First-principles data

At the GGA-PBEsol level, a (101) surface slab of Hf1 O2 (about 9 Å thick, with selenium in place of the outermost oxygen) shows an electron affinity χ of 4.52 eV.
At the GGA-PBE level, a neutral Mo vacancy in A15 Mo3Ga [Pm-3n] (32-atom cell) shows a density of states within about 0.4 eV of the Fermi energy of 0.595 states/eV per atom.
At the HSE06@PBE level, the (001) surface of rock-salt BaO [Fm-3m] (11.0 Å film) shows a calculated direct gap Eg,dir of 3.460 eV. Measurements on bulk BaO (NaCl type, Fm-3m) find a smallest direct gap of 3.98 eV (single crystal, 2 K, direct gap at X point).
According to PET-OMAD-S (machine-learned potential), As1 In1 Pt2 [#31] has a G_Hill of 35.62 GPa, a VRH-averaged elastic modulus E of 98.74 GPa, a Poisson's ratio νH in the Hill approximation of 0.386, a polycrystalline P-wave velocity of 3.757 km/s, a speed of sound (shear waves, polycrystal) of 1.620 km/s and a Debye temperature from elastic constants of 209.0 K.
At the GGA-PBE level, In substituting for Si (next to 8 Mo and 2 Si) in tetragonal Mo5Si3 (16.7% In doping) shows a density of states within about 0.4 eV of the Fermi energy of 0.593 states/eV per atom.
At the SCAN level, the (001) surface of altaite (PbTe) (thickness t = 9.7 Å) shows an electron affinity χ of 3.72 eV. As measured, PbTe (cubic, Fm-3m) has an electron affinity of 4.6 eV (298 K).
According to GGA-PBE, Ni2 O8 Si1 Ti1 Zn2 [#44] has a highest spin magnetic moment among all atomic sites of 1.551 Bohr magnetons.
According to r²SCAN, a (010) film of CsRb (about 13 Å thick (on the ordered crystal's own axes), with Ba for the outermost Cs) has a density of states within about 0.2 eV of the Fermi energy of 1.490 states/eV per atom.
At the GGA-PBEsol level, the C11b WSi2 (110) surface (thickness t = 11.3 Å) shows a specific surface energy of 2.55 J m⁻².
According to MACE-MPA-0+D3(BJ) (machine-learned potential), a neutral vacancy on the Sb sublattice in Al1 In3 P3 Sb1 [#160] (32-atom supercell, referenced to the pure elements) has an energy of formation of 0.22 eV.
According to r²SCAN, Ge2 N8 Si3 Sn1 [#6] has an avg. distance from Sn to its 4 NNs of 1.971 angstrom and an avg. distance from Ge to its 4 NNs of 1.839 angstrom.
At the SevenNet-l3i5+D3(BJ) (machine-learned potential) level, rhombohedral BiAlO3 shows a max. Γ phonon freq. (computed cell) of 735.8 1/cm.